Calculated properties

Formula & Space group & Method & Result \\
\hline
Rb2CoWTe2O12 & No. 12 & r²SCAN+U & weight fraction released as O2 in the first step 0.9 % \\
(10-11)-oriented D024 ThPd3 surface & - & DFT-r2SCAN & surface formation energy 1.5 J/m^2 \\